| crystal | symmetry | system | theory | remark | result |
|---|---|---|---|---|---|
| α-aluminum(III) oxide | R-3c | Br incorporated on the O sublattice (BrO) | DFT (r2SCAN) | - | distance from the Br atom to its nearest neighbour, O (charge +3) 1.89 Å; displacement of the Br atom from the lattice site (charge +3) 0.71 Å; distance from the Br atom to its nearest neighbour, Al (charge +2) 2.18 Å; displacement of the Br atom from the lattice site (charge +2) 0.25 Å; distance from the Br atom to its nearest neighbour, Al (charge +1) 2.18 Å; displacement of the Br atom from the lattice site (charge +1) 0.17 Å |
| GaN:Mg,Hf (25 and 25 cat%, respectively), layered hexagonal structure with the layers fixed flat | - | unstressed, disorder represented by a single Ga24Mg12Hf12N48 quasirandom cell | r²SCAN+rVV10 | not checked against measurements | lattice constant a 3.497 Å; lattice constant c 4.522 Å |
| gaseous W(NtBu)2 | - | name: bis(tert-butylimido)tungsten | PBE0-D3(BJ)//ωB97X-D3(BJ) | - | electronic energy of the triplet relative to the singlet 0.28 eV |
| reaction WCp2* + H* → W(Cp)* + CpH* on W(110) | - | - | r²SCAN+rVV10//rev-vdW-DF2 | the same calculation in rev-vdW-DF2 missed its lab check; the saddle is only one stage's, and another may be higher; DFT didn't follow the whole path | activation barrier from the separately adsorbed reactants 2.19 eV |
| methylated amorphous SiO2 (a model of SiOCH), with 2.8 Si-CH3 and 1.4 OH per nm² | - | reaction O-H* + MoF6 → O-MoF5* + HF, 1.45 nm² cell, gas at 10 Pa | transition-state theory on r²SCAN+rVV10 | this method missed its lab check on sticking probabilities; one patch of a glass that a learned potential made; the slab may have a lower form | Arrhenius activation energy of the reaction from the adsorbed state (250 °C) 0.71 eV; log10 of the prefactor of the reaction from the adsorbed state in s⁻¹ (250 °C) 11.0; log10 of the rate constant of the reaction from the adsorbed state in s⁻¹ (250 °C) 4.1; log10 of the reverse rate constant in s⁻¹ (250 °C) 4.2; log10 of the reaction probability per collision (250 °C) -7.3 |
| 4H-SiC | P63mc | interstitial Au, net spin 1 μB at charge +2 and 0 μB at charge +1, in a metastable form at charge +1 | HISS | this method missed its lab check | transition level above valence band (+2/+1) 0.73 eV; transition level below conduction band (+2/+1) 2.95 eV |
| Rh | Fm-3m | (111) surface | optB88-vdW//rev-vdW-DF2 | not checked against measurements | surface energy 2.28 J/m² |
| van der Waals stack of 4 WSe2 monolayers in the sequence AbA–BaB–AbA–BaB | - | stacking listed bottom to top, anions in uppercase | optB86b-vdW | not checked against measurements | valence band maximum relative to the vacuum above -5.072 eV; conduction band minimum relative to the vacuum above -3.980 eV |